Calculated properties

tetragonal Pt2PaB2C (No. 139); r2SCAN meta-GGA; computed energy band gap: 0.00 eV
monoclinic CsSbCO3F2 (No. 4); GW (G₀W₀@r2SCAN); computed energy band gap: 7.22 eV
tetragonal sodium zinc titanium selenide Na2ZnTiSe4 (No. 82); an optimally tuned hybrid with spin-orbit coupling; computed energy band gap: 3.04 eV
NaZr2N3 (P-3m1); HSE06 hybrid DFT; computed energy band gap: 2.82 eV
monoclinic silver mercury vanadium oxide AgHgVO4 (No. 5); HSE06 hybrid DFT; computed energy band gap: 2.76 eV
monoclinic InTeI (No. 14); HSE06+D3; computed energy band gap: 2.37 eV
BiI2Br (Imm2); r2SCAN meta-GGA; computed energy band gap: 1.76 eV
LaCH (C2/m); r2SCAN meta-GGA; computed energy band gap: 0.00 eV
cubic potassium vanadium sulfide K3VS4 (No. 217); r2SCAN+rVV10; computed energy band gap: 1.72 eV
Li5NCl2 (I-4m2); HSE06 hybrid DFT; computed energy band gap: 2.98 eV
triclinic RbAsF7B (No. 2); r2SCAN meta-GGA; computed energy band gap: 6.22 eV
hexagonal SrPb4P3O13H (No. 173); HSE06 hybrid DFT; computed energy band gap: 5.09 eV
rhombohedral sodium aluminum sulfide NaAlS2 (No. 166); r2SCAN meta-GGA; computed energy band gap: 3.12 eV
Na3MgPd2Cd4 (P4/mbm); r2SCAN meta-GGA; computed energy band gap: 0.00 eV
LaYBr6 (R3); r2SCAN+rVV10; computed energy band gap: 4.20 eV
cubic Li-Ti-Mo compound LiTi2Mo (No. 225); r2SCAN meta-GGA; computed energy band gap: 0.00 eV